[PBEsol ΔSCF on r2SCAN+rVV10 geometries] Si0.5Ge0.5(100) surface with OH bound to the Si atom and H to the Ge atom of each dimer, on alternating sides of the row, F atom (in F2N; bonded to N; accepting an H bond from O; one of 2 alike) of reacted NF3 (split into F2N (on Ge) and F (on Si)), 0.82 nm⁻² coverage (remark: one random arrangement of the alloy; other products may be lower; less sure, as electrons probably drifted into a level that the hole pulls down): BE(F 1s) relative to E_vac of the surface prior to adsorption (single-line experimental calibration) = 690.34 eV
[r²SCAN] PtAl2 in Fm-3m, interstitial C, most stable site, C takes a site of Pt and pushes that atom out, C next to 5 Al, host Pt displaced off the lattice sites (remark: rough, from a coarse k-mesh): defect relaxation volume = -3.7 Å3
[HSE06] baddeleyite-type hafnium dioxide, Rh(Hf) center, charge -2, spin 1/2, about C1 symmetry, nucleus: O with 2 Hf at 1.98 Å and 1 Rh at 2.20 Å, 2.2 Å from the atom with the most spin: ¹⁷O principal hyperfine coupling constant (smallest in magnitude) = -45.6 MHz, principal component of A(¹⁷O) with the second-largest magnitude = -46.5 MHz, largest-magnitude principal value of the ¹⁷O hyperfine tensor = -94.1 MHz, core-polarisation term of the isotropic ¹⁷O HFCC = 12.7 MHz
[r2SCAN+rVV10] Zr(NMe2)4 adsorbed on Si(111), with one Cl on each top Si atom, coverage 0.87 per nm², intact (remark: the gap nearly closes, so it's sensitive to the cell and method): min. nonbonded d(H···Cl), H in adsorbate, Cl in surface = 2.84 Å, largest-magnitude change in Zr-N bond length on adsorption (signed) = 0.017 Å
[rev-vdW-DF2] CHOH* on Rh(211) at an acac precoverage of 1.7 nm⁻², 1.78 nm² cell, acac: acetylacetonate: closest C(ads)–Rh(surf) contact = 2.04 Å, C–H bond length in the adsorbate = 1.11 Å, C–O bond length in the adsorbate = 1.36 Å, O–H bond length in the adsorbate = 1.00 Å
[HSE06//r2SCAN+rVV10] rearranged form of fluorinated α-Al2O3(1-102), with terminal F and bridging F, after replacing 4.9 O per nm² by 2 F each, removal of one surface atom as AlF3(g), 1.22 nm² cell (remark: not checked against measurements; a rebuilt layer, which a real surface needn't reach; an upper bound): energy cost of removal at the easiest site found, with any ligands abstracted from the surface = 2.87 eV
[HSE06] ordered Hf0.5Zr0.5O2 in Pc, No. 7, F(O)–Ga(Hf), polar orthorhombic phase, Hf and Zr in alternate (001) planes, charge -1, spin 1/2, on the O site with 2 Hf and 1 Zr at a mean 2.11 Å, about C1 symmetry, nucleus: O with 2 Zr at 2.07 to 2.14 Å and 1 Hf at 2.10 Å, 2.77 Å from the atom with the most spin (remark: this charge is never the stable one): l = 1 component of the spin population in the atom's PAW sphere = 0.017 electrons
[rev-vdW-DF2] bare Al(111) surface, band of the Al-Mo stretch of Mo bonded to four Al, two Cl and O (mixed with the motion of the slab's own bonds; one mode per cell) at the reacting site after the step MoO2Cl2 → MoOCl2* + O*, lateral cell size 1.1 nm² (remark: the product may have lower forms): d_avg of the bonds involved in the stretching mode = 2.624 Å